We ran HSE06 ΔSCF on r2SCAN geometries on an O atom (neighbours Ga at 1.81 Å (which has 4 O), Zn at 1.87 Å (3 O), Zn at 1.98 Å (4 O)) in reduced-density amorphous InGaZnO<sub>4</sub> (ρ = 5.24 g cm⁻³) (pristine, quenched model 6) (remark: not checked against measurements; a learned potential made the glass) and found that its core-electron binding energy shift ΔCEBE of O 1s from the O mean in the defect-free film is 0.24 eV.
We ran rev-vdW-DF2 on cyclo[CH(SiI2)CHCHCHCH] adsorbed on Si-terminated C49-TiSi2(021) (axes a < c < b) (remark: some starts fell apart, so it may be short-lived) and found that its Bader charge on the adsorbate (net) is -2.61 e, its ΔΦ upon adsorption (1 adsorbate per 1.36 nm²) is -0.19 eV and its wavenumber of the stiffest harmonic adsorbate mode is 2960 cm⁻¹.
We ran HSE06-D3//r2SCAN+rVV10 on atomic H adsorbed on β-Si3N4(0001) with 6.0 Cl and 6.0 NH per nm² (coverage of 0.67 nm⁻²) (remark: not checked against measurements) and found that its ΔE<sub>ads</sub> (negative means binding) is 0.01 eV and its E<sub>ads</sub> (vs. ½ H<sub>2</sub>) is 2.28 eV.
We ran rev-vdW-DF2 on H adatom on Ir(111) already carrying 23.6 B atoms/nm² (simulation cell of 1.61 nm² in the surface plane) (remark: this method missed its lab check on clean surfaces; the search may have missed a lower arrangement of the layer) and found that its formation energy referenced to gas-phase H<sub>2</sub> is -0.76 eV.